PdAlO2 (R-3m); PBE; theoretical density: 6.43 g/cm^3; energy relative to competing phases: -3 meV per atom; cohesive energy: 5.33 eV atom⁻¹; DOS at E_F: 0.12 per eV per atom
Sr6Mg2(CO4)(BO3)4 (Fd-3); r2SCAN; theoretical density: 3.92 g/cm^3; energy relative to competing phases: 119 meV per atom; cohesive energy: 6.02 eV atom⁻¹
cesium calcium tin chloride (Cs2CaSnCl6) (Fm-3m); r2SCAN+rVV10; theoretical density: 3.25 g/cm^3; energy relative to competing phases: 30 meV per atom; cohesive energy: 3.69 eV atom⁻¹
ThNBr (P4/nmm); rev-vdW-DF2; theoretical density: 8.55 g/cm^3; energy relative to competing phases: -309 meV per atom
CoSBr (Pmmn); r2SCAN+rVV10; theoretical density: 4.84 g/cm^3; energy relative to competing phases: 63 meV per atom; cohesive energy: 3.69 eV atom⁻¹
rock-salt LaSb; r2SCAN+rVV10; theoretical density: 6.20 g/cm^3; energy relative to competing phases: -274 meV per atom; cohesive energy: 5.01 eV atom⁻¹; DOS at E_F: 0.07 per eV per atom [measured: cohesive energy 913 kJ/mol (heats of formation)]
NaCuTe2 (I-4m2); r2SCAN+rVV10; theoretical density: 5.36 g/cm^3; energy relative to competing phases: 101 meV per atom; cohesive energy: 2.94 eV atom⁻¹; DOS at E_F: 0.27 per eV per atom
uranium zirconium tin antimonide (U2Zr3SnSb3) (P63/mcm); r2SCAN; theoretical density: 9.74 g/cm^3; cohesive energy: 4.96 eV atom⁻¹; DOS at E_F: 0.787 per eV per atom